Simulation summary

An O atom (bonded to 2 In, 1 Ga and 1 Zn at 1.84 to 2.32 Å) in amorphous InGaZnO4 with a low mass density of 5.53 g cm⁻³ (quenched structure 2, no defects) was studied in HSE06 on r²SCAN geometries (remark: such values missed their lab check; a learned potential made the glass), where its electric quadrupole coupling constant C_Q of the O-17 nucleus equals 4.15 MHz.